DFT results

formula; space group; system; method; remark; result
gas-phase dissociative ionization e⁻ + Si(OMe)2(OtBu) → Si(OMe)2 + OtBu⁺ (rearranged) + 2 e⁻; -; -; r2SCAN-D4//ωB97X-D3(BJ); not checked against measurements; thermodynamic threshold energy at 0 K 8.91 eV
a vacancy of Sn beside a vacancy of S in free-standing monolayer 1T-SnS2; -; -; HSE06; "one charge is never the lowest in HSE06 (negative U); such values missed their lab check"; "ε(0/-1) − E_v 2.59 eV; E_c − ε(0/-1) -0.07 eV; defect level ε(0/-1) with respect to the vacuum level -4.85 eV"
SiF2 adsorbate on the Si/Ti-terminated Ti5Si3(0001) facet; -; -; rev-vdW-DF2; "this method missed its lab check; the program warned about an electronic state"; "ΔE_ads (negative for stable adsorption) -2.69 eV; E_form (ref. HF(g), SiH4(g), H2(g)) -3.79 eV"
Ru(CO)3 adsorbed on Ru(0001); -; -; optB88-vdW//rev-vdW-DF2; the same calculation in rev-vdW-DF2 missed its lab check; E_f (vs. Ru(s), CH4(g), H2O(g), H2(g)) 3.43 eV
face-centred cubic iridium (100) with 4.2 × 10¹⁸ chlorine atoms per m², deposited randomly and annealed; -; configurational average (2 samples), supercell area A = 118 Å²; r2SCAN; not checked against measurements; "fraction of reflected electrons with conserved in-plane wavevector 0.49; fraction of electron reflection that is interband 0.39"
In-Ga-Zn oxide (amorphous, 2:1:2 metal atomic ratio); -; "O atom (neighbours Zn at 1.88 Å (which has 3 O), Zn at 1.94 Å (4 O), In at 2.03 Å (6 O); 3.02 Å from the defect) at an O vacancy (charge 0; the missing O was bonded to 1 In and 3 Zn; nearest metals Zn at 1.5 Å, Zn at 1.6 Å, In at 2.0 Å, Zn at 3.1 Å and Ga at 3.6 Å)"; r2SCAN; "such values missed their lab check; a learned potential made the glass"; "NQCC C_Q for ¹⁷O 4.46 MHz; quadrupole asymmetry parameter η 0.71"
amorphous Al2O3 film on amorphous InGaZn4O7; -; "Zn atom (bonded to 3 O at 1.97 to 2.09 Å and 1 C at 2.04 Å; bonded to the added C; 3.8 Å into the amorphous InGaZn4O7 from the interface) at C on O's site with added H (charge 0; spin moment 1 μB; 1.4 Å into the amorphous InGaZn4O7 from the interface) in a stack"; PBEsol ΔSCF on HSE06 geometries; "atoms' shifts narrowly missed their lab check; one small model of the interface; the mean of any spin-split line; includes a wider rearrangement of the stack; a lower structure may be missing"; Zn 2p core-level shift with respect to the mean binding energy in the interior of a-InGaZn4O7 without the defect -0.10 eV
dissociative attachment process e + B(O)H → H + BO⁻ in the gas phase; -; -; CCSD(T)//ωB97X-D3(BJ); not checked against measurements; thermodynamic threshold energy at 0 K 2.21 eV
a-InGaZnO4 (low density, 5.53 g/cc); -; "Zn atom (with a share of the trapped electrons; neighbours O at 2.03, 2.05 and 2.09 Å; nearest metal In at 2.57 Å; 2.01 Å from the defect) at an O vacancy holding one H (charge -1; as H on metal; the missing O was bonded to 3 In and 1 Zn; nearest metals In at 1.7 Å, Zn at 2.0 Å, In at 2.5 Å, In at 2.7 Å and In at 2.8 Å)"; r2SCAN; "such values missed their lab check; a learned potential made the glass; it may ionize in a larger cell; metals trap two of the electrons, and in HSE06 such forms are almost never as stable as charge +1"; "⁶⁷Zn quadrupole coupling constant (C_Q) 17.5 MHz; quadrupole asymmetry parameter η 0.55"
gas-phase dipolar dissociation e⁻ + In(OSiH3) → In⁺ + SiH3O⁻ + e⁻; -; -; r2SCAN-D4//ωB97X-D3(BJ); not checked against measurements; thermodynamic threshold energy at 0 K 7.12 eV
amorphous SiO2 slab bearing 4.1 OH per square nanometer of surface; -; "band of the Si-O stretch of OH bonded to Si (mixed with the motion of the slab's own bonds; the higher in wavenumber of 2 such; one mode per cell) at the reacting site before the step O-H* + Si2Cl6 → O-Si(SiCl3)Cl2* + HCl (SiCl3 = trichlorosilyl), 1.5 nm² supercell"; PBEsol; "such values missed their lab check in r2SCAN+rVV10; one small patch, and a learned potential made the glass"; vibrational frequency in the harmonic approximation 944 cm^-1
As DB with three Ga back bonds near the HfO2/(110) GaAs interface; -; 0.9 Å beneath interface 1 in GaAs, upper (110) GaAs–HfO2 interface; r2SCAN; "one site in one model; shallow levels aren't counted"; lowest-energy charge state over the entire GaAs bandgap -1 e
Mn in place of Ti paired with a vacancy of O at the 180° domain wall on (100) in tetragonal PbTiO3; -; with a and b clamped to SrTiO3, charge 0, defect at (0.5, 0.5, 0.5) and (0.5, 0.5, 0) of the non-polar parent's cell, one defect per 65 Å² of wall, wall moving held flat; PBEsol on r2SCAN+rVV10 geometries; "not checked against measurements; the defect partly reverses its neighbours; the wall slides freely from some places"; "largest overall uphill energy for the domain wall to get past the defect, easier of the two directions 0.429 eV; E_a for domain-wall motion past the defect (overall, hard direction) 0.614 eV"
amorphous Ga-Zn oxide (Ga:Zn = 1:2); -; "Zn atom (bonded to 4 O; 2.77 Å from the defect) at interstitial H (charge -1; as H on metal; nearest metals Zn at 1.7 Å, Zn at 1.7 Å, Zn at 2.8 Å, Ga at 2.8 Å and Zn at 3.1 Å)"; r2SCAN; "such values missed their lab check; a learned potential made the glass; usually not the lowest form at this charge"; "⁶⁷Zn quadrupole coupling constant (C_Q) 26.2 MHz; quadrupole asymmetry parameter η 0.86"
aqueous Si(OH)3-OSi(OH)3 + OH⁻ reaction (Si–O cleavage, SiO2 cluster model); -; associative pathway, 3 additional explicit waters, etchant concentration 1 mol/L; r2SCAN-D4/SMD//B3LYP-D4; "this method missed its lab check; the change with temperature is unreliable"; base-10 logarithm of the per-bond Eyring rate in s⁻¹ at 80 °C and an etchant concentration of 1 mol L⁻¹ 5.3
AlB2-type TiB2; P6/mmm, #191; r2SCAN-optimized geometry; PBEsol + Boltzmann transport with a constant mean free path; not checked against measurements; "relative resistivity change in a transverse magnetic field (orbital effect, averaged over three axes, B times mean free path of 100 T nm) 2.8 %; relative resistivity change in a transverse magnetic field (orbital effect, averaged over three axes, B times mean free path of 1000 T nm) 100 %; orbital Δρ_∥/ρ_0 averaged over three axes at Bℓ = 100 T·nm 2.2 %; orbital Δρ_∥/ρ_0 averaged over three axes at Bℓ = 1000 T·nm 52 %"